First-principles data

We ran r2SCAN+rVV10 on ordered SnTe0.2S0.8 (space group C2/m, monoclinic) and found that its shear modulus is 28.4 GPa, its Young's modulus is 71.7 GPa, its Poisson ratio is 0.26, its density is 5.50 g/cm³, its hydrostatic bulk modulus is 49.3 GPa and its universal anisotropy index is 1.9.
We ran r2SCAN meta-GGA on InRh5Y2Si2 (space group P4/mbm, tetragonal) and found that its nearest neighbours (Rh–Si) is 2.39 Å, its nearest neighbours (Y–Si) is 2.80 Å and its nearest neighbours (Rh–In) is 2.84 Å.
We ran r2SCAN meta-GGA on BiSnP2 (space group R-3m, rhombohedral) and found that its energy of formation is 0.08 eV per atom.
We ran r2SCAN meta-GGA on NbTi2C (space group C2/m, monoclinic) and found that its resistivity times mean free path along worst axis is 20.5 ×10⁻¹⁶ Ω m².
We ran r2SCAN meta-GGA on Al4Au3Ba (space group P4/mmm, tetragonal) and found that its volume is 21.1 Å³ per atom.
We ran r2SCAN meta-GGA on Au2CuSr2 (space group C2/m, monoclinic) and found that its mean Bader charge (Sr) is 1.38 e, its mean Bader charge (Cu) is -0.33 e and its mean Bader charge (Au) is -1.22 e.
When In3Rh2Sc3 (space group P-62m, hexagonal) is calculated with r2SCAN meta-GGA, the nearest neighbours (Sc–Rh) is 2.77 Å and the nearest neighbours (Rh–In) is 2.90 Å.
We ran r2SCAN meta-GGA on Al2Ag3La (space group Cmcm, orthorhombic) and found that its electrons per atom (filled shells, Al 3p) is 2.6 and its band centre from the Fermi level (filled shells, Al 3p) is -3.05 eV.
We ran r2SCAN meta-GGA on PtCo3 (space group I4/mmm, tetragonal) and found that its interband ε2 (0.5 eV) is 82, its interband ε2 (0.75 eV) is 58, its interband ε2 (1 eV) is 39, its interband ε2 (1.25 eV) is 33, its interband ε2 (1.5 eV) is 26 and its interband ε2 (2 eV) is 24.
We ran r2SCAN meta-GGA on Co11Ho3B4 (space group P6/mmm, hexagonal) (remark: 4f moments left out) and found that its log moment slope with log volume is 1.28 and its hydrostatic bulk modulus is 183 GPa.
We ran r2SCAN meta-GGA on CaSrNF (space group R3m, rhombohedral) and found that its electron mass (in the ab plane) is 0.42 m_e and its electron mass (along c) is 0.50 m_e.
We ran r2SCAN+U on MgFeC2O6 (space group P-1, triclinic) and found that its hole mass (at 23° from [101]) is 45 m_e.
When Np2BaCs2O7 (space group I4/mmm, tetragonal) is calculated with r2SCAN meta-GGA, the electron density of states mass is 15 m_e, the effective density of conduction states at 300 K is 1.4e+21 per cm³, the distance to the next conduction band of its spin is 0.00 eV, the hole density of states mass is 29 m_e, the effective density of valence states at 300 K is 4e+21 per cm³ and the distance to the next valence band of its spin is 0.00 eV.
We ran HSE06 hybrid DFT on RuMgBi2O6 (space group P2_1/c, monoclinic) and found that its calculated band gap is 2.12 eV.
We ran r2SCAN meta-GGA on Tl2Zn3RuF12 (space group R-3m) and found that its net moment is 0.11 μB per atom.
When ordered W0.75Mo0.25 (space group Cmmm, orthorhombic) is calculated with r2SCAN meta-GGA, the plasma frequency is 7.38 eV, the rms Fermi velocity is 8.93 ×10⁵ m/s, the resistivity times mean free path is 8.56 ×10⁻¹⁶ Ω m², the lowest plasma frequency is 7.11 eV, the highest plasma frequency is 7.67 eV and the resistivity times mean free path along best axis is 7.73 ×10⁻¹⁶ Ω m².
When KCrV2O7 (space group P2/c) is calculated with r2SCAN+U shifted to the HSE06 gap, the refractive index at long wavelengths is 2.15, the electronic permittivity is 4.61, the refractive index at 589 nm is 2.23, the birefringence at long wavelengths is 0.188, the birefringence at 589 nm is 0.218 and the Abbe number is 18.
When L12 AgPt3 (space group Pm-3m, cubic) is calculated with r2SCAN meta-GGA, the bulk modulus is 223 GPa.
We ran r2SCAN meta-GGA on CoRu2B2 (space group P4/mbm) and found that its mean Bader basin volume (Co) is 9.1 Å³, its mean Bader basin volume (Ru) is 12.6 Å³ and its mean Bader basin volume (B) is 6.9 Å³.
We ran r2SCAN meta-GGA on In2Mg4N (space group I4_1/amd, tetragonal) and found that its colour CIELAB (L*) is 80, its colour CIELAB (a*) is -3, its colour CIELAB (b*) is -6 and its colour CIELAB (C*) is 6.
When Cs2NpBr4Cl2 (space group C2/m) is calculated with r2SCAN+rVV10, the net moment is 0.00 μB per atom.
We ran r2SCAN meta-GGA on La7PdPt4 (space group Cm) and found that its bulk modulus is 56 GPa.
When Hf4AlC2Te (space group P-6m2) is calculated with r2SCAN meta-GGA, the shear modulus is 108 GPa, the Young's modulus is 259 GPa, the Poisson ratio is 0.20, the density is 10.9 g/cm³, the hydrostatic bulk modulus is 145 GPa and the universal anisotropy index is 0.02.
We ran r2SCAN+rVV10 on Ba2AgN (space group Cmcm) and found that its colour CIELAB (L*) is 74, its colour CIELAB (a*) is -4, its colour CIELAB (b*) is 0.00 and its colour CIELAB (C*) is 4.
When Ag4Al (space group I4/m) is calculated with r2SCAN meta-GGA, the unscreened plasma energy of free electrons is 8.46 eV, the least unscreened plasma energy over polarisations is 8.39 eV, the plasmonic quality −ε1/ε2 at 633 nm is 4.1, the sunlight absorbed by an opaque piece is 16 %, the daylight through a 10 nm film is 49 % and the width of hyperbolic range is 0.00 eV.
We ran r2SCAN+rVV10 on PaY2Li3Te6 (space group C2/m, monoclinic) and found that its net moment is 0.00 μB per atom.
When AuAg3Pt3 (space group P6_3/m, hexagonal) is calculated with r2SCAN meta-GGA, the unscreened plasma energy of free electrons is 4.34 eV, the least unscreened plasma energy over polarisations is 3.99 eV, the lowest plasmon is 23.56 eV, the plasmonic quality −ε1/ε2 at 633 nm is 0.60, the sunlight absorbed by an opaque piece is 32 % and the daylight through a 10 nm film is 26 %.
We ran r2SCAN meta-GGA on PtScSi (space group P-6m2, hexagonal) and found that its mean Bader basin volume (Sc) is 10.3 Å³, its mean Bader basin volume (Pt) is 24.3 Å³ and its mean Bader basin volume (Si) is 15.4 Å³.
When Ni2In-type strontium dihydride is calculated with r2SCAN meta-GGA, the electron mass (in the ab plane) is 0.50 m_e and the electron mass (along c) is 0.38 m_e.
When RbAsIF3 (space group P-1, triclinic) is calculated with r2SCAN shifted to the HSE06 gap, the refractive index at 589 nm (at 4° from c) is 1.72, the refractive index at 589 nm (at 40° from b) is 1.89 and the refractive index at 589 nm (at 25° from a) is 1.92.
We ran r2SCAN meta-GGA on AuTl2F8 (space group C2/m, monoclinic) and found that its volume is 14.2 Å³ per atom.
We ran r2SCAN+rVV10 on Bi2GaY6 (space group P-62m, hexagonal) and found that its states at the Fermi level per eV per atom of its element (Y 4d) is 0.87, its states at the Fermi level per eV per atom of its element (Ga 4s) is 0.037, its states at the Fermi level per eV per atom of its element (Ga 4p) is 0.20, its states at the Fermi level per eV per atom of its element (Bi 6s) is 0.008 and its states at the Fermi level per eV per atom of its element (Bi 6p) is 0.075.